Computed values

crystal  space group  method  calculated Eg [eV]
BaPtAs  P-6m2, hexagonal  r2SCAN+rVV10  0.0
ScTaFeRu  P4mm, tetragonal  r2SCAN meta-GGA  0.0
BaBiAs  C2/m, monoclinic  HSE06 hybrid DFT  0.0
PaBr3Cl  Cmcm, orthorhombic  HSE06 hybrid DFT  3.0